We ran DFT-r2SCAN on Tl2Co3O3(SO4)2 in P321 and found that its net moment is 0.0 μB per atom.